Si2ON2 [Cmc21], O vacancy by r2SCAN with HSE06 band edges (remark: further charges may be stable) -> emission linewidth at 300 K for electron capture by the +2 charge state 0.92 eV